Simulation summary

SiHCl2 adsorbed on Ni/Si-terminated NiSi(111) precovered with 0.6 iPr-dad per nm², 1.54 nm² cell, iPr-dad: 1,4-diisopropyl-1,4-diazabutadiene | r²SCAN+rVV10//rev-vdW-DF2 (remark: the same calculation in rev-vdW-DF2 missed its lab check on clean surfaces) | ΔE_form with HCl, SiH4 and H2 gases as the energy reference: -2.97 eV
gaseous Ru(NH2)2F3 | ωB97X-D3(BJ) | permanent electric dipole moment (μ): 4.14 D
GaN (0001) bearing three Cl atoms for each four Ga atoms of the top layer, one impact of a neutral 5 eV H atom, normally incident, aim offset 0.1 Å from the highest Ga atom, line passing Cl (1.8 Å above the top) at 1.78 Å and Cl (1.8 Å above the top) at 1.85 Å, slab 0 K, depth origin at the host's highest atom, increasing downward, negative above | r²SCAN molecular dynamics (remark: one trajectory, not a mean) | E_kin,slab(t = 11.8 fs): 0.15 eV | E_kin,slab(t = 14.4 fs): 0.36 eV | E_kin,slab(t = 18.7 fs): 0.37 eV | E_kin,slab(t = 20.9 fs): 0.36 eV | E_kin,slab(t = 23 fs): 0.35 eV | E_kin,slab(t = 27.2 fs): 0.32 eV
amorphous oxide with a metal composition of In:Ga:Zn = 1:3:6, O atom (bonded to 1 In, 2 Ga and 1 Zn at 1.92 to 2.21 Å), melt-quench model no. 5, without defects | r2SCAN (remark: such values missed their lab check; a learned potential made the glass) | NQCC C_Q for ¹⁷O: -2.19 MHz | η (EFG): 0.78
alpha-elemental tantalum, yttrium substitutional | PBEsol (remark: this method missed its lab check) | principal value of the isotropic elastic dipole tensor, P (positive = expansive): 9.8 eV
VN (vanadium(III) nitride) in P-6m2, hexagonal, palladium diffusing by the vacancy mechanism, substitutional on the V site, paired with a V vacancy, chemical potentials limited by the elemental phases or spontaneous vacancy formation, competing compounds neglected | r2SCAN (remark: this method missed its lab check; a structure wasn't relaxed in its final electronic state; diffusion in real samples may be far faster) | Q with thermal equilibrium vacancies (V-rich limit): 6.94 eV | Q with thermal equilibrium vacancies (N-rich limit): 4.23 eV
galena (lead monosulfide), palladium at the lead position | DD-RSH-CAM | Pd–S nearest-neighbour bond length for charge 0: 2.44 Å | off-centre displacement of the Pd atom at charge 0: 0.01 Å | Pd–S nearest-neighbour bond length for charge -2: 2.42 Å | off-centre displacement of the Pd atom at charge -2: 1.47 Å
bare Mo(110), Si atom (bonded to H and Cl, and to 3 Mo of the surface) of intact adsorbed SiH3Cl, coverage 0.89 per nm² | r²SCAN on r²SCAN+rVV10 geometries (remark: at best metastable, as a reacted form is lower) | ground-state QTAIM charge of Si: 1.59 e | final-state partial charge on Si from Bader analysis, including the charge of the core hole: 0.57 e | extra electrons in the adsorbate's Bader volumes with the core hole relative to the ground state (overestimate of charge transfer): 1.50
hydroxylated (101) face of α-cristobalite SiO2 with 4.9 OH nm⁻² present as single silanols, band of the O-H stretch of OH bonded to Zr (the 3rd highest in wavenumber of 3 such; one mode per cell) at the reacting site before the step Zr-O-H* + HfCl4 → Zr-O-HfCl3* + HCl (earlier: ZrCl4 binds at O-H and loses Cl as HCl, then H2O replaces the grafted group's Cl with OH, releasing HCl (three times)), 1.6 nm² per periodic cell | rev-vdW-DF2 | average bond length for the stretching mode: 0.973 Å
H/Ge(001)-(2×1), H-covered everywhere but the reaction site, reaction Br* + H* → HBr(g) (recombinative desorption) at facing atoms of two dimer rows (Ge-Br and Ge-H), in-plane supercell area 2.56 nm² | r²SCAN+rVV10 (remark: its electronic state is in doubt) | difference in zero-point energy between the separated products and the reactant state (products minus reactant): -0.06 eV
amorphous In-Zn oxide (In:Zn = 2:1), Zn atom (bonded to 4 O; 3.89 Å from the defect) at interstitial H (charge -1; as H on metal; nearest metals In at 1.9 Å, In at 1.9 Å, In at 2.5 Å, In at 3.1 Å and In at 3.4 Å) | LAK on r²SCAN geometries (remark: such values missed their lab check; a learned potential made the glass; the structure isn't a minimum in HSE06; usually not the lowest form at this charge; includes a lasting rearrangement of the glass) | ⁶⁷Zn C_Q: -23.0 MHz
tetragonal (P42/nmc) ZrO2 with N on 3.12% of the anion sites and compensating vacancies on 1.56% of the O sites, clamped to the polar phase's (111) plane at -2% biaxial strain, in its own lowest orientation, Zr32O61N2 cell | HSE06 on r²SCAN+rVV10 geometries (remark: the same calculation in r2SCAN+rVV10 missed its lab check) | energy difference from the polar Pca2_1 film, E − E_film(Pca2_1): -1.8 meV per formula unit
GaP (F-43m) with Te on 1.56% of the P sites (3.9×10²⁰ cm⁻³), periodic array of neutral dopants, at the undoped r2SCAN lattice, no spin-orbit coupling | TASK on r²SCAN geometries (remark: not checked against measurements; the sampled k-points may miss some valleys) | Fermi level position with respect to the conduction band edge (EF − Ec): 0.145 eV
amorphous Al2O3 on amorphous In3GaZn2O8, added F atom (bonded to 3 In at 2.20 to 2.27 Å; 6.8 Å into the amorphous In3GaZn2O8 from the other interface) at an O vacancy with added 2 F (charge 0; 6.6 Å into the amorphous In3GaZn2O8 from the interface) in a stack | HSE06 ΔSCF (remark: atoms' shifts narrowly missed their lab check; one small model of the interface; includes a wider rearrangement of the stack) | F 1s core-electron binding energy (CEBE) relative to Ev of amorphous In3GaZn2O8, after one-point calibration to experiment: 682.31 eV
substitutional Nb on the Ru site in amorphous Ru37Ta37N26, arithmetic mean over sites | RPBE on r²SCAN geometries (remark: not checked against measurements; a learned potential made the glass; only 2 sites gave a value) | energy of substitution with Nb and Ru chemical potentials taken from the bulk elements: 0.00 eV
5-atom In cluster on hydroxylated monoclinic HfO2(-111), with 2.3 terminal OH and 2.3 bridging OH per nm², lowest total energy among the structures sampled, no cluster-surface reaction | rev-vdW-DF2 (remark: the same calculation in r2SCAN+rVV10 missed its lab check) | binding energy per atom relative to isolated adatoms (positive = bound): 0.36 eV | detachment energy of one atom to an isolated adatom: 0.63 eV | energy released per atom on forming the adsorbed cluster from free gas-phase atoms (positive if exothermic): 1.74 eV | energy to split into supported clusters of 3 and 2 atoms: 0.75 eV